Computed values

According to PET-MAD-S 1.6 (machine-learned potential), TiBeCdSe4 (space group I-4) has an elastic constant C44 of 22.42 GPa, a Poisson's ratio (Hill average) of 0.297, a longitudinal speed of sound in a polycrystal of 3.496 km/s, a transverse speed of sound in a polycrystal of 1.879 km/s and an elastic Debye temperature of 212.4 K.

According to HSE06, CoCuAuNi2 (space group P4mm) (remark: doubtful: the cell isn't fully relaxed) has a calculated band gap of 0.00 eV.